compound  space group  theory  remark  total magnetic moment per atom [Bohr magnetons per atom]
V2GaB  P63/mmc  DFT-PBEsol  -  0.00
TlBa6Ag3Te14  P63/mcm  r²SCAN+rVV10  -  0.00
Ba8AgP5  P2221  r²SCAN+rVV10  -  0.00
In2GaAlP4  I-42m  DFT (r2SCAN)  -  0.00
Sb3O5F4  C2/c  r²SCAN+rVV10  -  0.00
Ga2SnGeO7  P-1  hybrid DFT (HSE06)  -  0.00
CoNi3Be4  Im-3m  r²SCAN+rVV10  -  0.00
CuAl5  Cmcm  optB86b-vdW  -  0.00
Ge4S5  Cmcm  r²SCAN+D4  -  0.00
Ti4O5N2  P-1  DFT (r2SCAN)  -  0.00
AgHg2GaTe4  I-42m  HSE06+D3  -  0.00
Hf2TiTaAl3  P6mm  DFT (r2SCAN)  -  0.00
CaPr2YZn2  P4/mmm  DFT (r2SCAN)  4f moments left out  0.00
MoSiC2  R3m  DFT (r2SCAN)  -  0.00
wulfenite (lead(II) molybdate)  -  DFT (r2SCAN)  -  0.00
AgThPa2N5  R3m  DFT (r2SCAN)  -  0.00